Computed values

## BaPd<sub>2</sub>Ag<sub>4</sub> (I4/mmm)
r²SCAN results
remark: without LO-TO splitting
top optical phonon: 175 cm⁻¹

## WMo2S2Se4 (Cm), +1.2% uniaxial strain along [010]
r²SCAN+D3(BJ) results
remark: without LO-TO splitting
top optical phonon: 410 cm⁻¹

## Ag2CdSiSe3Te (Cm), +3% biaxial strain in the (100) plane, other dimensions held
HSE06 results
remark: without LO-TO splitting
top optical phonon: 387 cm⁻¹

## CsNaHgSe<sub>2</sub> (I-4m2), in the CsNaHgTe<sub>2</sub> lattice
HSE06 results
remark: without LO-TO splitting
top optical phonon: 203 cm⁻¹

## TlBiTe2 (R3m)
PBEsol results
remark: without LO-TO splitting
top optical phonon: 117 cm⁻¹

## NaSrSb (F-43m)
LDA results
remark: without LO-TO splitting
top optical phonon: 147 cm⁻¹

## Pb<sub>3</sub>Sn<sub>2</sub>S<sub>4</sub>Se (R3m), biaxially strained by +0.8% in the (0001) plane
PBEsol results
remark: without LO-TO splitting
top optical phonon: 229 cm⁻¹

## pyrite-type SnO<sub>2</sub>
LDA results
remark: without LO-TO splitting
top optical phonon: 638 cm⁻¹
measured: SnO2 (rutile, P42/mnm): highest zone-centre phonon 776 cm⁻¹ (B2g Raman)

## Au<sub>2</sub>In<sub>2</sub>Sb (P-3m1), -4.5% axial strain along [11-20] at fixed cross-section
PBEsol results
remark: without LO-TO splitting
top optical phonon: 154 cm⁻¹

## TiMoSi (P4/nmm)
PBEsol results
remark: without LO-TO splitting
top optical phonon: 397 cm⁻¹

## ordered InSe<sub>2.5</sub>S<sub>0.5</sub> (P1), uniaxial strain ∥ [001]: +2%
HSE06+D3(BJ) results
remark: without LO-TO splitting
top optical phonon: 308 cm⁻¹

## ZrAuCu4 (F-43m)
EAM (force field) results
remark: without LO-TO splitting
top optical phonon: 359 cm⁻¹